According to r2SCAN+rVV10, Na2PuBr5 (space group Cmcm) has a volume of 35.1 Å³/atom.

At the r2SCAN meta-GGA level, ScZrGa2 (space group Amm2) shows a volume of 19.5 Å³/atom.

At the r2SCAN meta-GGA level, V$_{2}$Pd$_{9}$Ga (space group P4/mmm) shows a volume of 14.6 Å³/atom.

At the r2SCAN meta-GGA level, Pd$_{4}$Ag$_{3}$Au (space group I4/mmm) shows a volume of 16.0 Å³/atom.